Calculated properties

With r2SCAN on r2SCAN+rVV10 geometries, we obtain for one Ar atom in LaAlO3 (amorphous) (remark: not checked against measurements; a learned potential made the glass; in some cells one of the path's saddles is unconfirmed, so the barrier may be too low, or counted from a lower form of the glass, or a structure isn't fully relaxed) a median diffusion barrier over 5 cells (highest point on the lowest-barrier path through the glass, relative to the lowest-energy site) of 2.55 eV. With PBEsol on HSE06 geometries, we obtain for Mg on C's site next to O on C's site in C in Fd-3m (charge -1, spin 1/2, about Cs symmetry) a total carbon spin population of 0.90 electrons, a total magnesium spin population of 0.01 electrons and a total oxygen spin population of 0.09 electrons.